First-principles data

* Ca2Cu3Ga2 [C2/m], Zn on the Ga site (Zn_Ga), 1 out of 8: r2SCAN substitution energy 0.47 eV
* Sb2Se2Te [R3m], Ge substituting for Se (6-fold site), 1 in 14: rVV10 substitution energy 1.86 eV
* Nb5Te4 [I4/m], N substituting for Te, 1 in 12: HSE06 substitution energy 0.98 eV
* stannite Cu2ZnSnS4, Ag on the Cu site (Ag_Cu), 1 out of 10: PET-MAD-S 1.6 (machine-learned potential) substitution energy 0.49 eV
* delafossite AgAlO2 [R-3m], Nb substituting for Al, 1 in 13: r2SCAN substitution energy 3.32 eV
* Pt9In2Bi [P4/mmm], Sb on the Bi site (Sb_Bi), 1 out of 4: r2SCAN-L (remark: doubtful: it includes the strain energy of another functional's geometry) substitution energy -0.49 eV
* Pd12CuIn3 [P4/mmm], Hg substituting for In (site 1 of 2), 1 in 6: r2SCAN substitution energy 1.32 eV
* Au5CuBi [P4/mmm], Ge substituting for Bi, 1 in 4: r2SCAN+SOC substitution energy 0.54 eV
* TiIr3 [P63/mmc], Mo on the Ti site (Mo_Ti), 1 out of 6: r2SCAN+SOC substitution energy 0.94 eV
* vacancy-ordered double perovskite Cs2TeBr6, S on the Br site (S_Br), 1 out of 24: PBEsol substitution energy 2.20 eV
* In5Ga3As8 [R3], Al on the Ga site (Al_Ga), 1 out of 6: r2SCAN+SOC (remark: doubtful: it includes the strain energy of another functional's geometry) substitution energy -0.34 eV
* rock-salt SnTe [Fm-3m], Se on the Sn site (Se_Sn), 1 out of 16: SCAN (remark: doubtful: it includes the strain energy of another functional's geometry) substitution energy 1.38 eV
* AlB2-type ZrB2 [P6/mmm], Al substituting for B, 1 in 16: PBEsol substitution energy 3.38 eV
* stannite Cu2ZnGeS4 [I-42m], Cr on the Cu site (Cr_Cu), 1 out of 10: PBEsol substitution energy 1.09 eV
* YPd2Al [P63/mmc], Si on the Al site (Si_Al), 1 out of 8: r2SCAN substitution energy 0.23 eV
* FeCo2PtNi4 [Pmmm], Zn on the Fe site (Zn_Fe), 1 out of 4: AM05 (remark: doubtful: it includes the strain energy of another functional's geometry) substitution energy -0.12 eV
* Zr2SnPtS8 [P-3m1], Rh on the Pt site (Rh_Pt), 1 out of 4: HSE06 (remark: doubtful: it includes the strain energy of another functional's geometry) substitution energy 0.57 eV
* Ca3SnF2 [Cmcm], Na substituting for Ca (4-fold site), 1 in 12: HSE06 (remark: doubtful: it includes the strain energy of another functional's geometry) substitution energy 1.44 eV
* FePt2Ni [P4/mmm], In on the Fe site (In_Fe), 1 out of 8: HSE06 substitution energy -0.13 eV
* NbTeBr3 [P2/c], Se on the Te site (Se_Te), 1 out of 8: MACE-MPA-0+D3(BJ) (machine-learned potential) substitution energy -0.47 eV
* Mo3Te4 [R-3], Mn substituting for Mo, 1 in 12: PET-OMat-S (machine-learned potential) substitution energy -0.09 eV
* Cd3Hg3S2Te4 [Pm], Sb substituting for Te (site 3 of 4), 1 in 8: r2SCAN substitution energy 1.38 eV
* Sr2CuSi [R3m], Ca substituting for Sr (site 2 of 2), 1 in 26: PBEsol substitution energy -0.07 eV
* TlIn4I5 [C2/m], Hg on the In site (Hg_In) (site 2 of 2), 1 out of 12: r2SCAN substitution energy 1.07 eV
* L12-ordered Au3Cu, Rh on the Au site (Rh_Au), 1 out of 24: HSE06 (remark: doubtful) substitution energy 0.13 eV
* CaAu2AgZn2 [P-3m1], Ga on the Zn site (Ga_Zn), 1 out of 12: r2SCAN substitution energy -0.17 eV
* RhNbSe2Te2 [Pm], Cl on the Se site (Cl_Se) (next to 2 Nb and 1 Rh), 1 out of 8: r2SCAN (remark: doubtful: it includes the strain energy of another functional's geometry) substitution energy -0.10 eV
* AgCuAu2Sn2 [C2/m], Cd on the Ag site (Cd_Ag), 1 out of 6: PBEsol substitution energy 0.09 eV
* ZrNi5As [P4/mmm], Ga substituting for As, 1 in 4: r2SCAN+SOC substitution energy 0.19 eV
* MgS [Pmmn], Bi on the Mg site (Bi_Mg) (site 2 of 2), 1 out of 24: LDA (remark: doubtful: it includes the strain energy of another functional's geometry) substitution energy 3.65 eV
* SrSn2 [P-3m1], As on the Sn site (As_Sn), 1 out of 18: r2SCAN+SOC (remark: doubtful: it includes the strain energy of another functional's geometry) substitution energy 0.23 eV
* TiWPt2Al4 [Pmm2], In on the Al site (In_Al) (site 2 of 4), 1 out of 16: HSE06 substitution energy 1.42 eV